Computed values

r2SCAN+rVV10 gives the reaction SiMe2(C2H4CF3)(NMe2) → C7H15F3NSi* + H* (by C-H scission, on the surface's metal atoms; SiMe2(C2H4CF3)(NMe2) = (dimethylamino)dimethyl(3,3,3-trifluoropropyl)silane) on bare TiN(100) (1.16 nm² cell) (remark: this method missed its lab check on barriers) a barrier height measured from the adsorbed state of 1.51 eV and a transition-state energy relative to the separated reactants of 0.10 eV.
ωB97M-V//r2SCAN+rVV10 gives the reaction N-H* + Ru(tmm)(CO)3 → N-Ru(CO)3(tmm·H)* (Ru(tmm)(CO)3 = tricarbonyl(trimethylenemethane)ruthenium) on aminated monoclinic HfO2(001), with 3.8 bridging NH2 and 3.8 bridging OH per nm² (1.06 nm² cell) (remark: r2SCAN+rVV10 missed its lab check on barriers; a lower, reacted state exists; the slab has a lower form) a barrier height measured from the adsorbed state of 1.82 eV.